[r2SCAN+rVV10] bare Ir(111) surface, band of the skeletal bend at CH bonded to two C and Co (mixed with the bend of CH bonded to two C and Co; the higher in wavenumber of 2 such; one mode per cell) at the reacting site after the step CoCp(CO)2 → Co(C5H5)(CO)* + CO*, A_cell = 1.0 nm² (remark: the product may have lower forms): share of the named motion in the band = 43 %